Computed values

Cu3S5Sc3Se (P31m, No. 157); HSE06 hybrid DFT; bulk modulus B: 81 GPa
Ir2NbSb2Y (Pmn21, No. 31); PET-MAD-S 1.6+D3(BJ) (machine-learned potential); bulk modulus B: 130 GPa
NbCo3C4 (Pm-3m); HSE06 hybrid DFT; bulk modulus B: 289 GPa
calcium peroxide (Immm, No. 71); DFT (PBEsol); bulk modulus B: 99 GPa
BiCuO2 (C2/m, No. 12); MACE-MPA-0 (machine-learned potential); bulk modulus B: 50 GPa
Br4ClInK4 (I4/m, No. 87); PET-OMAD-S (machine-learned potential); bulk modulus B: 16 GPa
Sr2ZnP2 (Ibam); MACE-MPA-0 (machine-learned potential); bulk modulus B: 50 GPa
Co3Pd2 (P-6m2, No. 187); EAM (force field); bulk modulus B: 182 GPa
FePt2Zn (P4/mmm, No. 123); DFT (PBEsol); bulk modulus B: 216 GPa
ClCs2HO (P21/m, No. 11); MACE-MPA-0 (machine-learned potential); bulk modulus B: 13 GPa
Ge2Nb2Si4Ta (P1, No. 1); r2SCAN meta-GGA; bulk modulus B: 177 GPa
Mo3NbS4Se4 (P-6m2, No. 187); vdW-DF2; bulk modulus B: 42 GPa